{"formula": "reaction WH2Cp2(g) + 2 NH3(g) → W(s) + 4 C2H4(g) + 2 HCN(g)", "xc": "r²SCAN+rVV10//rev-vdW-DF2", "remark": "this method missed its lab check, putting depositions too far uphill", "electronic reaction energy [eV]": 4.03, "reaction free energy with each gas at 1 bar (200 °C) [eV]": 1.21, "reaction free energy with each gas at 1 bar (300 °C) [eV]": 0.66, "reaction free energy with each gas at 1 bar (400 °C) [eV]": 0.12}
{"formula": "Q³ α-cristobalite SiO2(101) surface (4.9 SiOH nm⁻²)", "case": "band of the Si-O stretch of OH bonded to Si (mixed with the symmetric N-C stretch of CH3 bonded to N; one mode per cell) at the reacting site after the step O-H* + HfCp(NMe2)3 → O-Hf(NMe2)3* + CpH, 1.6 nm² per periodic cell", "xc": "GGA-PBEsol", "remark": "the product may have lower forms", "mean length of the stretching bonds [Å]": 1.612}
{"formula": "Si dangling bond (backed by two C and one O) with added H near the interface of SiO2 on 3C-SiC(001)", "case": "0.8 Å into the 3C-SiC from interface 2", "xc": "r²SCAN", "remark": "one site in one model; a lower structure may be missing; the same calculation in HSE06 missed its lab check", "passivation reaction energy (negative if exothermic) exchanging atoms with H2 molecules (Fermi level at mid-gap of 3C-SiC) [eV]": -0.49}
{"formula": "amorphous InGaZnO4 surface with 6.9 OH groups per nm²", "case": "band of the rock of CH3 bonded to Ga (mixed with the Ga-O stretch of OH bonded to Ga; the lower in wavenumber of 2 such; 2 modes per cell) at the reacting site before the step O-GaMe2* + H2O → O-GaMe(OH)* + CH4 (earlier: GaMe3 binds at O-H and loses Me as CH4), 1.2 nm² per periodic cell", "xc": "GGA-PBEsol", "remark": "such values missed their lab check in r2SCAN+rVV10; one small patch, and a learned potential made the glass; noisy force constants", "harmonic wavenumber (intensity-weighted mean) [cm-1]": 668}
{"formula": "chlorinated α-Al2O3(0001), with 5.1 terminal Cl and 5.1 bridging OH per nm²", "case": "reaction O-H* + SiH(NMe2)3 → O-SiH(NMe2)2* + HNMe2 (first ligand exchange), 1.37 nm² cell", "xc": "RPBE//r²SCAN+rVV10", "remark": "r2SCAN+rVV10 missed its lab check on barriers", "activation barrier (from an intermediate) [eV]": 4.81, "transition-state energy (relative to the separated reactants) [eV]": 4.04, "reverse barrier (from an intermediate) [eV]": 3.03}
{"formula": "ruthenium metal (Ru)", "sg": "P6_3/mmc, no. 194", "case": "S atom adsorption on the (0001) surface, unreconstructed (01-19) vicinal with alternating A/B steps and terraces 10.5 Å wide on average, close-packed B-type step with triangular microfacet, S coverage one per 8.1 Å of step length, step-site S coordinated to 1 foot Ru, 2 terrace Ru and 2 edge Ru", "xc": "GGA-PBEsol", "remark": "converged only to about 0.04 eV", "change in the work function from the clean surface's [eV]": -0.02}
{"formula": "β-Si3N4(0001), bare and reconstructed", "case": "one impact of a neutral 25 eV Ar atom, incident at 90° to the surface plane, undeflected path 1.78 Å from N and 0.46 Å from Si, respectively 0.8 and 1.9 Å beneath the highest host atom, depth positive below that atom, target temperature 0 K", "xc": "r²SCAN molecular dynamics", "remark": "one trajectory, not a mean", "gain in potential energy (at 42.3 fs) [eV]": 12.84, "gain in potential energy (at 58.6 fs) [eV]": 14.82, "gain in potential energy (at 74.4 fs) [eV]": 14.10, "gain in potential energy (at 89.1 fs) [eV]": 12.98, "gain in potential energy (at 117 fs) [eV]": 8.49, "gain in potential energy (at 130.8 fs) [eV]": 6.32}
{"formula": "the gas-phase ion-pair formation e⁻ + Cr(C2H4)(CO)5 → Cr(CO)5⁻ + C2H4⁺ + e⁻", "xc": "r²SCAN-D4//ωB97X-D3(BJ)", "remark": "not checked against measurements", "thermochemical threshold energy at 0 K [eV]": 8.98}